SrInClBr$_2$ (space group No. 11), neutral Cl vacancy defect (Vac$_\text{Cl}$), 30-atom host supercell; HLE16; net μ$_{spin}$ per cell: 1.001 μB
Ta$_4$Ir$_5$Zn (space group No. 123); DFT (r2SCAN); ΔE$_f$: -0.58 eV per atom
Al2SeSTe (space group Cc); mBJ; calculated band gap: 3.17 eV
CoPtNi$_2$SiGe (space group No. 44); SOGGA (remark: doubtful: it includes the strain energy of another functional's geometry); ΔE$_{mix}$ vs. P4mm CoPtNi$_2$Ge$_2$ and P4mm CoPtNi$_2$Si$_2$: 6.665 meV/atom
TlIn$_5$S$_6$ (space group No. 11), Zn atom occupying a Tl lattice site (Zn$_\text{Tl}$), site fraction 1/4; EV93; calculated largest gap near E$_F$: 1.257 eV; calculated energy separation between the highest filled and lowest empty states: 0.000 eV
Au$_5$Ag$_2$ (space group No. 2), neutral Ag vacancy defect (Vac$_\text{Ag}$), 28-atom host supercell; DFT (r2SCAN); mean density of states in a window of roughly ±0.4 eV centred on E$_F$: 0.261 states/eV per atom
Ta2W3Mo2 (space group C2/m), neutral N interstitial, 28-atom cell, from the pure elements; SevenNet-l3i5 (machine-learned potential); defect formation enthalpy ΔH$_f$: -0.05 eV
MgScRhZn (space group No. 216), Pd atom occupying a Rh lattice site (Pd$_\text{Rh}$), site fraction 1/8; MACE-MPA-0 (machine-learned potential); substitutional energy: -0.24 eV